HSE06 predicts that baddeleyite-type hafnium oxide has a computed widest DOS gap near the Fermi level EF of 5.720 eV and a computed gap between the highest occupied and lowest unoccupied levels of 5.720 eV. Experiment gives it a band gap of 6.0 eV (monoclinic, approximate). TM gives Au₃Cu (Pm3̄m) a DOS near EF (about ±0.4 eV) of 0.299 states/eV per atom.